DFT results

| Compound | Symmetry | System | Method | Remark | Result |
|---|---|---|---|---|---|
| Mg3HgS4 | Pmn2_1 | silver-on-magnesium substitution (Ag_Mg) (site 2 of 2), 1 in every 12 substituted | r²SCAN | - | net spin magnetization integrated over the cell 1 μB; largest atomic spin magnetic moment 0.222 μB |
| IrO2 | P4_2/mnm | scandium-on-iridium substitution (Sc_Ir), 1 in every 8 substituted | WC | doubtful: it includes the strain energy of another functional's geometry | ΔE_sub -6.48 eV |
| Sc3Pt2Au | P4/mmm | - | AM05 | doubtful: the average over energy may be far from the value at the Fermi level itself, and can even change the other way | density of states N(E) averaged over approximately EF ± 0.4 eV 0.682 states/eV per atom |
| Zr6C5 | C2/m | - | PET-MAD-S 1.6 (machine-learned potential) | - | E_form -1.04 eV/atom |